Calculated properties

r²SCAN+rVV10 run on Zr(NEtMe)4 adsorbed on amorphous InGaZnO4 with 6.9 OH per nm², associative (non-dissociative) adsorption at 0.43 nm⁻² (remark: one small patch, and a learned potential made the glass; the surface is metastable, as it has a lower form; at best metastable, as a reacted form is lower in r2SCAN+rVV10) finished: shortest bond from adsorbate Zr to surface O = 2.22 Å, shortest bond from adsorbate N to surface Ga = 2.00 Å, shortest hydrogen bond (O-H···N, from the surface's H to the acceptor) = 2.33 Å, largest change in Zr-N bond length on adsorption = 0.260 Å, largest change in C-N bond length on adsorption = 0.032 Å
r²SCAN+rVV10 run on ZrCp(NMe2)3 adsorbed on hydroxylated wurtzite ZnO(10-10), with 3.0 terminal OH, 3.0 bridging OH and 3.0 H2O per nm², coverage 0.75 per nm², intact (remark: at best metastable, as a reacted form is lower in r2SCAN+rVV10) finished: shortest bond from adsorbate Zr to surface O = 2.17 Å, shortest hydrogen bond (O-H···N, from the surface's H to the acceptor) = 1.64 Å, largest change in Zr-N bond length on adsorption = 0.165 Å, largest change in Zr-C bond length on adsorption = 0.056 Å, largest change in C-N bond length on adsorption = 0.016 Å